DFT results

Ti3P-type Ta3Si
functional: r2SCAN
electronic density of states N(EF) with SO coupling: 0.49 per eV per atom
binding energy per atom relative to free atoms (SOC included): 7.29 eV atom⁻¹

monoclinic TlCr2Se4 in P2/m
functional: r2SCAN+rVV10
total magnetic moment per atom: 0.7 μB/atom

monoclinic CrV2O6 in C2/m
functional: HSE06
theoretical E_gap: 0.0 eV

La3Ga3Ge in Imm2
functional: r2SCAN
B0: 59 GPa

Pd12In3Sb in P4/mmm
functional: r2SCAN
Pd 4d orbital occupancy per atom: 9.4
Pd 4d-band center vs. EF (occupied states): -2.54 eV
In 5s orbital occupancy per atom: 1.1
In 5s-band center vs. EF (occupied states): -5.89 eV
In 5p orbital occupancy per atom: 1.9
In 5p-band center vs. EF (occupied states): -3.60 eV

monoclinic Cu2AlSe2S in Cc
functional: r2SCAN
Drude plasma energy ħΩ_p: 2.41 eV
vF,rms: 2.86 ×10⁵ m/s
ρ0λ product: 25.7 ×10⁻¹⁶ Ω m²
minimum plasma frequency: 2.02 eV
highest plasma frequency ωp in any direction: 2.85 eV
resistivity scaling figure of merit ρλ for the best axis: 17.8 ×10⁻¹⁶ Ω m²

VMo2Se2S4 in P3m1
functional: r2SCAN+rVV10
theoretical E_gap: 0.2 eV

orthorhombic Ba3WO5Br2 in Cmcm
functional: HSE06
theoretical minimum direct band gap: 5.17 eV
theoretical fundamental gap including spin–orbit effects: 5.15 eV
theoretical smallest same-k valence-to-conduction gap with SOC: 5.15 eV

triclinic CaCuP2O7 in P-1
functional: r2SCAN
hydrostatic pressure coefficient of the energy gap: -24.7 meV/GPa
theoretical ∂Eg/∂(ln V): 1.89 eV
theoretical V(∂Eg^dir/∂V): 1.78 eV
d ln μ/d ln V of the magnetic moment μ: -0.01
B: 76.7 GPa

tetragonal TbTiSi in P4/nmm
functional: r2SCAN
g(EF): 0.41 per eV per atom

Cs2KTl2Br7 in I4/mmm
functional: HSE06
theoretical fundamental gap including spin–orbit effects: 0.00 eV

orthorhombic LuFeC2 in Amm2
functional: r2SCAN
(ρλ)_max (worst transport axis): 26.4 ×10⁻¹⁶ Ω m²
degree of spin polarization of the current: 4 %

cubic EuPt4Hg in F-43m
functional: r2SCAN
Eu 5d orbital occupancy per atom: 2.2
Eu 5d-band center vs. EF (occupied states): -3.26 eV
Eu 4f orbital occupancy per atom: 6.7
Eu 4f-band center vs. EF (occupied states): -0.31 eV
Pt 5d orbital occupancy per atom: 9.0
Pt 5d-band center vs. EF (occupied states): -2.97 eV

triclinic Ca3Ga3N5 in P-1
functional: r2SCAN
effective mass of holes at an angle of 21° to [111]: 0.72 m_0
effective mass of holes at an angle of 15° to [10−1]: 1.7 m_0
effective mass of holes at an angle of 8° to [1−11]: 4.2 m_0

SrCuBi2 in P4/nmm
functional: r2SCAN+rVV10
g(EF): 0.44 per eV per atom

PbPaVO5 in C2/c
functional: r2SCAN
fully spin-polarised energy range at the top of the valence band: 3.07 eV
E_CBM(opposite spin) − E_CBM: 0.08 eV